Simulation summary

amorphous SiO2 surface with an OH density of 4.1 nm⁻², reaction [C5H12O2Si]H* + RuO4 → [C5H12O2Si]ORuO2(OH)* at a full inhibitor layer of trimethoxy(propyl)silane (bound by Si(nPr)(OMe)3 + H* → SiC5H13O2* + CH4O; 2.8 per nm²), 1.45 nm² surface unit cell, gas-phase pressure of 10 Pa
functional: transition-state theory on optB88-vdW//r2SCAN+rVV10
remark: not checked against measurements; an unconfirmed saddle; one patch of a glass that a learned potential made; the product can fall back, so it assumes a further step that takes 1 s; the slab has a lower form; with estimated vibrations
log10(net TOF / s⁻¹) at 150 °C, without competing reactions: -3.4
log10(net TOF / s⁻¹) at 250 °C, without competing reactions: -3.6
log10(net TOF / s⁻¹) at 350 °C, without competing reactions: -4.9

bare W(110) surface, reaction Hf(MeCp)2Me(OMe) → Hf(MeCp)2(OMe)* + Me* (Hf(MeCp)2Me(OMe) = methoxo(methyl)bis(methylcyclopentadienyl)hafnium) at a full inhibitor layer of butanal (bound by butanal → C4H7O* + ½ H2; 4.0 per nm²), 1.48 nm² surface unit cell, gas-phase pressure of 10 Pa
functional: transition-state theory on rev-vdW-DF2//r2SCAN+rVV10
remark: not checked against measurements; an unconfirmed saddle; the product can fall back, so it assumes a further step that takes 1 s; with estimated vibrations
log10(net TOF / s⁻¹) at 150 °C, without competing reactions: -32.3
log10(net TOF / s⁻¹) at 250 °C, without competing reactions: -29.4
log10(net TOF / s⁻¹) at 350 °C, without competing reactions: -27.5

amorphous Al2O3 surface with an OH density of 7.2 nm⁻², reaction O-H* + MoO2Cl2 → O-MoO2Cl* + HCl at a full inhibitor layer of butyltrihydroxysilane (bound by Si(nBu)(OH)3 + OH* → SiC4H11O3* + H2O; 3.6 per nm²), less one molecule per cell,, 1.11 nm² surface unit cell, gas-phase pressure of 10 Pa
functional: transition-state theory on HSE06-D3(BJ)//r2SCAN+rVV10
remark: not checked against measurements; an unconfirmed saddle; one patch of a glass that a learned potential made; the separated products may be too high; the slab has a lower form; with estimated vibrations
log10(net TOF / s⁻¹) at 250 °C, without competing reactions: 4.2
log10(net TOF / s⁻¹) at 400 °C, without competing reactions: 4.1
log10(net TOF / s⁻¹) at 550 °C, without competing reactions: 4.0

β-Si3N4(0001) with 6.0 OH and 6.0 NH per nm², reaction OH* + AcOH → OAc* + H2O (AcOH = acetic acid), 1.50 nm² cell, gas at 10 Pa
functional: transition-state theory on r2SCAN+rVV10
remark: this method missed its lab check on sticking probabilities; the slab has a lower form
log10(net TOF / s⁻¹) at 150 °C, without competing reactions: -12.3
log10(net TOF / s⁻¹) at 250 °C, without competing reactions: -10.1
log10(net TOF / s⁻¹) at 350 °C, without competing reactions: -8.6
log10(net TOF / s⁻¹) at 450 °C, without competing reactions: -7.5

bare Ru(0001) surface, reaction Ta(NMe2)5 → Ta(NMe2)4* + NMe2* (Ta(NMe2)5 = pentakis(dimethylamido)tantalum) at a full inhibitor layer of acetylacetone (enol) (bound by Hacac → C5H7O2* + ½ H2; 2.5 per nm²), 1.57 nm² surface unit cell, gas-phase pressure of 10 Pa
functional: transition-state theory on rev-vdW-DF2//r2SCAN+rVV10
remark: not checked against measurements; from a constrained structure, not a true saddle; the final products' energy is unknown; the inhibitors move aside, over an unknown barrier; with estimated vibrations
log10(net TOF / s⁻¹) at 150 °C, without competing reactions: -29.1
log10(net TOF / s⁻¹) at 250 °C, without competing reactions: -24.8
log10(net TOF / s⁻¹) at 350 °C, without competing reactions: -21.9

amorphous HfO2 with 6.7 OH per nm², reaction benzotriazole → C6H4N3* + H* (by N-H scission), 1.19 nm² cell, gas at 10 Pa
functional: transition-state theory on r2SCAN+rVV10
remark: this method missed its lab check on sticking probabilities; one patch of a glass that a learned potential made; the product can fall back, so it assumes a further step that takes 1 s
log10(net TOF / s⁻¹) at 150 °C, without competing reactions: -0.8
log10(net TOF / s⁻¹) at 250 °C, without competing reactions: -0.9
log10(net TOF / s⁻¹) at 350 °C, without competing reactions: -2.9
log10(net TOF / s⁻¹) at 450 °C, without competing reactions: -4.5

bare Cu(111), reaction IiPr → C9H15N2* + H* (by C-H scission; IiPr = 1,3-diisopropylimidazol-2-ylidene), 1.48 nm² cell, gas at 10 Pa
functional: transition-state theory on r2SCAN+rVV10
remark: this method missed its lab check on sticking probabilities; assumes that the H is carried off
log10(net TOF / s⁻¹) at 150 °C, without competing reactions: -1.8
log10(net TOF / s⁻¹) at 250 °C, without competing reactions: 0.9
log10(net TOF / s⁻¹) at 350 °C, without competing reactions: 2.8
log10(net TOF / s⁻¹) at 450 °C, without competing reactions: 3.9

amorphous Ta2O5 surface with an OH density of 4.7 nm⁻², reaction C4H12NOSi* + H2O → C4H13NOSi + OH* at a full inhibitor layer of bis(dimethylamino)dimethylsilane (bound by SiMe2(NMe2)2 + H* → SiC4H12N* + C2H7N; 3.1 per nm²), 1.27 nm² surface unit cell, gas-phase pressure of 10 Pa
functional: transition-state theory on HSE06-D3(BJ)//r2SCAN+rVV10
remark: r2SCAN+rVV10 missed its lab check on layers' densities and losses; a lower path may exist; one patch of a glass that a learned potential made; the loss may only thin the layer; the products lie above the transition state; the slab has a lower form
log10(net TOF / s⁻¹) at 150 °C, without competing reactions: -7.8
log10(net TOF / s⁻¹) at 250 °C, without competing reactions: -4.8
log10(net TOF / s⁻¹) at 350 °C, without competing reactions: -2.9
log10(net TOF / s⁻¹) at 450 °C, without competing reactions: -1.7